formula & system & theory & remark & result \\
\hline
shorted metal/ferroelectric/metal capacitor with a tetragonal BaTiO$_{3}$ (001) film (space group P4mm) between a SrO-ended SrRuO$_{3}$(001) bottom contact and an Ag(001) top contact & 17 cation planes thick, ending in TiO2, cubic perovskite SrRuO3 and fcc Ag strained to fit the film, abrupt single-domain model, polarized away from the top interface, reached by spontaneous reversal from the opposite polarity, planes counted from the interface that the polarization points away from & r2SCAN+rVV10 & not checked against measurements & Fermi-level density of states of cation layer 7 0.0034 per eV per cation; Fermi-level density of states of cation layer 8 3.5e-05 per eV per cation; Fermi-level density of states of cation layer 9 0.0017 per eV per cation; Fermi-level density of states of cation layer 10 1.8e-05 per eV per cation; Fermi-level density of states of cation layer 11 0.00094 per eV per cation; Fermi-level density of states of cation layer 12 1.3e-05 per eV per cation \\
a shorted capacitor of wurtzite AlN (0001) between Pt(111) electrodes & 8 cation planes thick, fcc Pt strained to fit the film, single domain, with 1/3 F added for each outermost cation at its top interface, polarized toward the top interface, planes counted from the interface that the polarization points away from & r2SCAN+rVV10 & not checked against measurements; an electrode reconstructed & Fermi-level density of states of cation layer 7 0.0015 per eV per cation; Fermi-level density of states of cation layer 8 0.0094 per eV per cation \\
orthorhombic (Pca2_1) ZrO$_{2}$(001) ferroelectric capacitor with Mo(110) electrodes at zero bias & 8 cation planes thick, bcc Mo strained to fit the film, abrupt single-domain model, polarization counted from cubic fluorite, with 1/2 O removed and 1/2 N added for each outermost cation at its top interface, polarized toward the top interface, planes counted from the interface that the polarization points away from & r2SCAN+rVV10 & not checked against measurements & Fermi-level density of states of cation layer 7 0.026 per eV per cation; Fermi-level density of states of cation layer 8 0.20 per eV per cation \\
(0001)-oriented wurtzite AlN between short-circuited (110)-oriented WSi$_{2}$ electrodes & 8 cation planes thick, tetragonal WSi2 strained to fit the film, abrupt single-domain model, polarized from bottom to top, with one N vacancy in the outermost layer at the bottom interface, one per 75 Å², neutral cell, planes counted from the interface that the polarization points away from & r2SCAN+rVV10 & not checked against measurements; an electrode reconstructed & Fermi-level density of states of cation layer 7 0.0046 per eV per cation; Fermi-level density of states of cation layer 8 0.016 per eV per cation \\
orthorhombic (Pca2_1) HfO$_{2}$(001) ferroelectric capacitor with Rh(110) electrodes at zero bias & 8 cation planes thick, fcc Rh strained to fit the film, abrupt single-domain model, polarization counted from cubic fluorite, polarized from bottom to top, with one O moved from the film's outermost layer into the electrode at the top interface, one per 79 Å², neutral cell, planes counted from the interface that the polarization points away from & r2SCAN+rVV10 & not checked against measurements & Fermi-level density of states of cation layer 7 0.0058 per eV per cation; Fermi-level density of states of cation layer 8 0.11 per eV per cation \\
a shorted capacitor of polar (Pca21) ZrO2 (001) between RhAl(110) electrodes & 8 cation planes thick, CsCl-type RhAl strained to fit the film, abrupt single-domain model, polarization counted from cubic fluorite, polarized from bottom to top, with one O moved from the film's outermost layer into the electrode at the top interface, one per 80 Å², neutral cell, planes counted from the interface that the polarization points away from & r2SCAN+rVV10 & not checked against measurements; an electrode reconstructed; the defect may be spread over several sites & Fermi-level density of states of cation layer 7 0.0065 per eV per cation; Fermi-level density of states of cation layer 8 0.098 per eV per cation \\
parallel-plate capacitor of wurtzite-type Al$_{0.67}$Sc$_{0.33}$N(0001) with both W(110) plates grounded & 8 cation planes thick, ordered alloy with zigzag chains of the rarer cation, bcc W strained to fit the film, abrupt single-domain model, with 1/3 N removed for each outermost cation at its top interface, polarized toward the top interface, planes counted from the interface that the polarization points away from & r2SCAN+rVV10 & not checked against measurements & Fermi-level density of states of cation layer 7 0.024 per eV per cation; Fermi-level density of states of cation layer 8 0.090 per eV per cation \\
(0001) slab of Al$_{0.67}$Sc$_{0.33}$N in the wurtzite structure between the IrO$_{2}$ faces of shorted SrIrO$_{3}$(001) electrodes & 8 cation planes thick, ordered alloy with zigzag chains of the rarer cation, cubic perovskite SrIrO3 strained to fit the film, single domain, polarity named as it started, planes counted from the interface that the polarization points away from & r2SCAN+rVV10 & not checked against measurements; the electrode is strained by up to 5.1%; the film didn't stay uniform, so its phase and any polarization are only the starting ones; an electrode reconstructed; an interface reacted & Fermi-level density of states of cation layer 7 0.0011 per eV per cation; Fermi-level density of states of cation layer 8 0.0046 per eV per cation \\
a shorted capacitor of wurtzite AlN (0001) between Ti-ended TiN(111) electrodes & 8 cation planes thick, rock-salt TiN strained to fit the film, abrupt single-domain model, with 2/3 N added for each outermost cation at its top interface, polarized away from the top interface, planes counted from the interface that the polarization points away from & r2SCAN+rVV10 & not checked against measurements; an electrode reconstructed & Fermi-level density of states of cation layer 7 0.0020 per eV per cation; Fermi-level density of states of cation layer 8 0.0058 per eV per cation \\
orthorhombic (Pca2_1) Hf$_{0.5}$Zr$_{0.5}$O$_{2}$(001) ferroelectric capacitor with Ti(0001) electrodes at zero bias & 8 cation planes thick, ordered alloy, hcp Ti strained to fit the film, abrupt single-domain model, polarization counted from cubic fluorite, planes counted from the interface that the polarization points away from & r2SCAN+rVV10 & not checked against measurements; the film became distorted at an interface & Fermi-level density of states of cation layer 7 0.039 per eV per cation; Fermi-level density of states of cation layer 8 0.22 per eV per cation \\
shorted capacitor of polar (Pca21) Hf0.5Zr0.5O2 (001) on Ti-ended TiN(111) and under Nb-ended NbN(111) & 8 cation planes thick, ordered alloy, rock-salt TiN and rock-salt NbN strained to fit the film, abrupt single-domain model, polarization counted from cubic fluorite, polarized toward the top interface, planes counted from the interface that the polarization points away from & r2SCAN+rVV10 & not checked against measurements; an electrode reconstructed & Fermi-level density of states of cation layer 7 0.044 per eV per cation; Fermi-level density of states of cation layer 8 0.16 per eV per cation \\
orthorhombic (Pca2_1) HfO$_{2}$(001) ferroelectric capacitor with Mo(110) electrodes at zero bias & 8 cation planes thick, bcc Mo strained to fit the film, abrupt single-domain model, polarization counted from cubic fluorite, with 1/2 N added for each outermost cation at its top interface, polarized away from the top interface, planes counted from the interface that the polarization points away from & r2SCAN+rVV10 & not checked against measurements & Fermi-level density of states of cation layer 7 0.0078 per eV per cation; Fermi-level density of states of cation layer 8 0.19 per eV per cation \\
a shorted capacitor of polar (Pca21) Hf0.5Zr0.5O2 (001) between Nb(001) electrodes & 8 cation planes thick, ordered alloy, bcc Nb strained to fit the film, abrupt single-domain model, polarization counted from cubic fluorite, planes counted from the interface that the polarization points away from & r2SCAN+rVV10 & not checked against measurements & Fermi-level density of states of cation layer 7 0.017 per eV per cation; Fermi-level density of states of cation layer 8 0.28 per eV per cation \\
zero-bias junction of FE HfO$_{2}$(001) (Pca2_1) with Ti-terminated TiN(111) on both sides & 8 cation planes thick, rock-salt TiN strained to fit the film, abrupt single-domain model, polarization counted from cubic fluorite, with 1/2 O added for each outermost cation at its top interface, polarized toward the top interface, planes counted from the interface that the polarization points away from & r2SCAN+rVV10 & not checked against measurements & Fermi-level density of states of cation layer 7 0.038 per eV per cation; Fermi-level density of states of cation layer 8 0.20 per eV per cation \\
orthorhombic (Pca2_1) Hf$_{0.5}$Zr$_{0.5}$O$_{2}$(001) ferroelectric capacitor with Ta(110) electrodes at zero bias & 8 cation planes thick, ordered alloy, bcc Ta strained to fit the film, abrupt single-domain model, polarization counted from cubic fluorite, polarized from bottom to top, with one O moved from the film's outermost layer into the electrode at the top interface, one per 79 Å², neutral cell, planes counted from the interface that the polarization points away from & r2SCAN+rVV10 & not checked against measurements & Fermi-level density of states of cation layer 7 0.015 per eV per cation; Fermi-level density of states of cation layer 8 0.28 per eV per cation \\
a shorted capacitor of wurtzite Al0.67Sc0.33N (0001) between Mo(110) electrodes & 8 cation planes thick, ordered alloy with zigzag chains of the rarer cation, bcc Mo strained to fit the film, single domain, with Si in place of all the outermost cations at its top interface, polarized away from the top interface, planes counted from the interface that the polarization points away from & r2SCAN+rVV10 & not checked against measurements; an interface reacted & Fermi-level density of states of cation layer 7 0.011 per eV per cation; Fermi-level density of states of cation layer 8 0.052 per eV per cation \\